Computed values

r2SCAN with semicore states run on amorphous In-Ga-Zn-O (In:Ga:Zn = 2:1:1), O atom (bonded to 2 In and 1 Ga at 1.83 to 2.21 Å), defect-free, quenched sample 5 (remark: such values missed their lab check; a learned potential made the glass) finished: C_Q(¹⁷O) = 5.10 MHz